When sulfur at the symmetric [001] tilt boundary Σ13 (510) of bcc molybdenum (interstitial solute, N/A = 3.95 nm⁻²) is calculated with PBEsol + Landauer transport (remark: the same calculation in r2SCAN missed its lab check on pure metals' clean boundaries; may not be converged), the change in specific resistance relative to the clean grain boundary is 0.379 fΩ m², the RA product is 0.939 fΩ m², the mean electron reflectivity is 54.5 % and the Landauer conductance per unit area is 0.5798 ×10¹⁵ S/m². When N solute at the Cu Σ5(310)[001] STGB (fcc) (interstitial solute, N/A = 2.47 nm⁻²) is calculated with PBEsol + Landauer transport (remark: the same calculation in r2SCAN missed its lab check on pure metals' clean boundaries; may not be converged), the change in specific resistance relative to the clean grain boundary is 0.387 fΩ m², the RA product is 0.538 fΩ m², the mean electron reflectivity is 38.2 % and the Landauer conductance per unit area is 0.7088 ×10¹⁵ S/m². When Ti at the (10-13)[1-210] symmetric tilt grain boundary in hcp Ru (substituting for Ru, 1.5 solute atoms per nm²) is calculated with r²SCAN + Landauer transport (remark: this method missed its lab check on pure metals' clean boundaries; may not be converged), the change in specific resistance relative to the clean grain boundary is 0.073 fΩ m², the RA product is 0.392 fΩ m², the mean electron reflectivity is 40.9 % and the Landauer conductance per unit area is 1.043 ×10¹⁵ S/m².